{"formula": "SrFe₂SiP", "sg": "I4mm", "case": "keeping the CaFe₂SiP lattice", "xc": "HSE", "remark": "without LO-TO splitting", "highest phonon wavenumber at q = 0 (without LO–TO splitting) [cm-1]": 467}
{"formula": "YCuSe₂", "sg": "R-3m", "xc": "optPBE-vdW", "lowest optical phonon frequency at Γ (imaginary shown as negative) [cm-1]": 61.12}
{"formula": "Cs₂RbI₃", "sg": "P-3m1", "xc": "HSE", "formation energy from the elements [eV atom⁻¹]": -1.74}
{"formula": "SnZn₄Se₅", "sg": "Imm2", "xc": "GGA-PBEsol", "atomic volume [Å3/atom]": 24.6}
{"formula": "BaSr2WO6", "sg": "C2/m", "xc": "r²SCAN", "density [g/cm3]": 6.185, "average distance from each atom to its closest neighbor [angstrom]": 2.107, "lattice parameter along the a axis [angstrom]": 10.23, "unit-cell edge length b [angstrom]": 5.970, "unit-cell edge length c [angstrom]": 6.102, "cell angle beta (conventional cell) [degrees]": 121.4}
{"formula": "CuAlI₄", "sg": "I-4", "xc": "r2SCAN+D3(BJ)", "calculated bandgap energy [eV]": 3.02}
{"formula": "Ba₂SrSc", "sg": "F-43m", "xc": "rMS-RPBEl", "formation energy from the elements [eV atom⁻¹]": 0.30}
{"formula": "In₄AsP₂Te", "sg": "Cmmm", "xc": "MACE-MPA-0 (machine-learned potential)", "formation energy from the elements [eV atom⁻¹]": -0.05}
{"formula": "K2Li2SnSe4", "sg": "C2/m", "xc": "GGA-PBEsol", "remark": "without LO-TO splitting", "highest phonon wavenumber at q = 0 (without LO–TO splitting) [cm-1]": 427}
{"formula": "H₄SnNCl₃", "sg": "R3", "xc": "GAM", "atomic volume [Å3/atom]": 20.8}
{"formula": "Ti₄NbCo", "sg": "P4/mmm", "case": "applied [001]–[100] shear of +6.75%", "xc": "GGA-PBEsol", "lowest optical phonon frequency at Γ (imaginary shown as negative) [cm-1]": 85.18}
{"formula": "Ti₂MoCu", "sg": "P4/mmm", "case": "keeping the Ti₂MoAl lattice", "xc": "r2SCAN+SOC", "DOS near EF (about ±0.2 eV) [states/eV per atom]": 0.949, "⟨vF⟩ [10⁵ m/s]": 3.272}
{"formula": "Li3Ag2AuAt6", "sg": "P31m", "xc": "AM05", "remark": "doubtful: it includes the strain energy of another functional's geometry", "alloy formation enthalpy from the P3m1 parent compounds LiAgAt₂ and LiAuAt₂ [meV/atom]": 2.354}
{"formula": "CaAu₂SiSTe₃", "sg": "Cm", "xc": "PET-OMat-S (machine-learned potential)", "bulk modulus B [GPa]": 36}
{"formula": "TaTi₂Al₄", "sg": "I4/mmm", "xc": "r2SCAN+rVV10", "formation energy from the elements [eV atom⁻¹]": -0.31}
{"formula": "NaLi2MoF6", "sg": "R-3", "case": "+3% uniaxial strain along [0001], other dimensions held", "xc": "r²SCAN", "net magnetic moment μ [μ_B/atom]": 0.30}